First-principles data

[binary-encounter-Bethe (BEB) theory on Hartree-Fock orbitals with an ωB97M-V threshold] gaseous Ge(SH)4, name: tetrakis(sulfanyl)germane (remark: this method missed its lab check): peak total electron-impact ionization cross section = 18.3 Å²
[binary-encounter-Bethe (BEB) theory on Hartree-Fock orbitals with an ωB97M-V threshold] gaseous CaMe2, name: dimethylcalcium (remark: this method missed its lab check): peak total electron-impact ionization cross section = 11.3 Å²
[binary-encounter-Bethe (BEB) theory on G0W0 levels//ωB97X-D3(BJ)] gaseous HfF3(NH2), name: amidotrifluorohafnium (remark: not checked against measurements): peak total electron-impact ionization cross section = 9.92 Å², electron energy at the peak of the ionization cross section = 101 eV
[binary-encounter-Bethe (BEB) theory on G0W0 levels//ωB97X-D3(BJ)] gaseous GeF2I2, name: difluorodiiodogermane (remark: this method missed its lab check): peak total electron-impact ionization cross section = 14.6 Å²
[binary-encounter-Bethe (BEB) theory on Hartree-Fock orbitals with an ωB97M-V threshold] gaseous SiH(NEt2)2, name: bis(diethylamido)hydridosilicon (remark: this method missed its lab check): peak total electron-impact ionization cross section = 29.0 Å²
[binary-encounter-Bethe (BEB) theory on G0W0 levels//ωB97X-D3(BJ)] gaseous Ti(MeCp)F3, name: trifluoro(methylcyclopentadienyl)titanium (remark: not checked against measurements): peak total electron-impact ionization cross section = 20.3 Å², electron energy at the peak of the ionization cross section = 88 eV
[binary-encounter-Bethe (BEB) theory on G0W0 levels//ωB97X-D3(BJ)] gaseous Mo(OH)2, name: dihydroxomolybdenum (remark: not checked against measurements): peak total electron-impact ionization cross section = 10.3 Å², electron energy at the peak of the ionization cross section = 78 eV
[binary-encounter-Bethe (BEB) theory on G0W0 levels//ωB97X-D3(BJ)] gaseous SiH2(CF3), name: dihydrido(trifluoromethyl)silicon (remark: this method missed its lab check): peak total electron-impact ionization cross section = 8.78 Å²